First-principles data

| Formula | Space group | System | Functional | Remark | Result | experiment |
|---|---|---|---|---|---|---|
| tetragonal Y3AgZn2 intermetallic | P4/mmm, tetragonal | (101) face, 10.1 Å thick | HISS | doubtful: it includes the strain energy of another functional's geometry | surface energy 1.4 J/m^2 | - |
| B-Nb2O5 | C2/c | V substituting for Nb, 12.5% V | GGA-PBEsol | - | theoretical largest eigenvalue gap in the neighborhood of the Fermi level 2.244 eV; theoretical energy gap between occupied and unoccupied states 2.244 eV | undoped Nb2O5 (amorphous): band gap 3.4 eV |
| hexagonal zinc molybdenum oxide (Zn2Mo3O8) | P6_3mc, hexagonal | - | SCAN+rVV10 | doubtful: it includes the strain energy of another functional's geometry | E_f -2.0 eV per atom | - |
| hexagonal Zr4C2TeSe (11-20) | P-6m2, hexagonal | 3.5 Å thick | HSEsol | - | electronic DOS in a window of about ±0.2 eV centered on the Fermi energy 0.589 states/eV per atom | - |